First-principles data

- C₂₂H₁₂S₂ (space group P2₁, No. 4): PBEsol+D3 electron effective mass m* 2.44 m0
- Pb₇S₃Se₃Te (space group R3m, No. 160): vdW-DF (remark: doubtful) electron effective mass m* 0.17 m0
- W₂Mo₂Se₃Te₅ (space group P3m1, No. 156), -3% biaxial strain in the (0001) plane: optB88-vdW electron effective mass m* 0.49 m0
- C6H16B2Cl4N2 (space group P-1), +3% biaxial strain in the (001) plane: r2SCAN+D3(BJ)-ATM electron effective mass m* 1.12 m0
- CuBiO₂ (space group P6₃/mmc, No. 194): LDA+U electron effective mass m* 0.41 m0
- magnesium cyanamide (MgCN₂) (space group R3̄m, No. 166), -2% uniaxial strain along [0001]: DFT-PBEsol electron effective mass m* 0.96 m0
- Mg₃Cd₂Zn₃O₈ (space group Cm, No. 8), at 12 GPa: DFT-r2SCAN electron effective mass m* 0.29 m0
- Pb₃GeS₃Se (space group R3m, No. 160), on the lattice of Pb3SnS3Se: DFT-r2SCAN electron effective mass m* 0.22 m0
- C₆F₄I₂ (space group P2₁/c, No. 14), +2% biaxial strain in the (001) plane, other dimensions held: r2SCAN+D3(BJ) electron effective mass m* 0.79 m0
- YScIn2N4 (space group R3m), +3% biaxial strain in the (0001) plane: DFT-r2SCAN electron effective mass m* 0.23 m0
- C₁₀H₂₄Cu₂N₄O₈ (space group P1̄, No. 2), at 2 GPa: rev-vdW-DF2+U (remark: not the ground state; doubtful) electron effective mass m* 4.63 m0
- Ba₄CuAuBi₂ (space group P4/mmm, No. 123): rSCAN electron effective mass m* 0.16 m0
- RhC₆N₆H₃ (space group P3̄1m, No. 162), +2.4% biaxial strain in the (0001) plane: DFT-r2SCAN (remark: doubtful: the result may have an error that comes from the set-up or the analysis) electron effective mass m* 2.14 m0
- C4H10N2O4 (space group P212121): r2SCAN+D3(BJ) electron effective mass m* 3.13 m0
- CBrN (space group Imm2, No. 44): r2SCAN+D3(BJ) electron effective mass m* 0.76 m0
- nitrogen (N) (space group C2/c, No. 15), at 4 GPa: r2SCAN+D3(BJ) electron effective mass m* 1.35 m0
- COTe (space group R3m, No. 160), +1% uniaxial strain along [11-20]: rVV10 (remark: doubtful) electron effective mass m* 0.95 m0
- Sc2S3 (space group Fddd), +1.6% uniaxial strain along [001], other dimensions held: DFT-PBEsol (remark: doubtful) electron effective mass m* 0.43 m0
- C₈H₁₀N₁₄O₄ (space group P1̄, No. 2), +1% biaxial strain in the (001) plane: rVV10 (remark: doubtful) electron effective mass m* 4.67 m0
- Mg₂Zn₃S₅ (space group I4̄m2, No. 119), on the lattice of Mg2Cd3S5: DFT-PBEsol electron effective mass m* 0.18 m0
- C₁₈H₁₂N₄ (space group P1̄, No. 2): HISS electron effective mass m* 1.61 m0
- Ag₂SnCl₆ (space group R3̄, No. 148), -1% biaxial strain in the (0001) plane: r2SCAN+D3(BJ) electron effective mass m* 0.61 m0
- delta-vanadyl phosphate, +2% uniaxial strain along [001], other dimensions held: DFT-PBEsol electron effective mass m* 2.47 m0
- SrCaAl₂O₅ (space group Cm, No. 8): DFT-r2SCAN electron effective mass m* 0.48 m0
- tetragonal WO3 (space group P4/ncc), +3.6% uniaxial strain along [100]: optB88-vdW electron effective mass m* 0.23 m0; vs measured: unstrained WO3 (P21/c): electron mass = 0.9 m_e (298 K, approximate value)
- CdBiAsO5 (space group P-1), +3% biaxial strain in the (001) plane: DFT-r2SCAN electron effective mass m* 1.07 m0
- CaIn2GeO6 (space group R-3): DFT-HSE06 electron effective mass m* 0.34 m0
- cadmium metagermanate (CdGeO₃) (space group R3̄c, No. 167): DFT (LDA) electron effective mass m* 0.18 m0
- CsMgIrCl₆ (space group P312, No. 149): DFT-PBEsol (remark: doubtful) electron effective mass m* 4.07 m0
- copper(I) tetrabromoaluminate (CuAlBr₄) (space group I4̄, No. 82): DFT-PBEsol electron effective mass m* 0.33 m0
- C₄H₁₁NO₂ (space group P2₁/c, No. 14), at 3 GPa: rVV10 electron effective mass m* 1.20 m0
- Be2AlGaSi2P6 (space group P1): DFT-PBEsol (remark: doubtful) electron effective mass m* 0.33 m0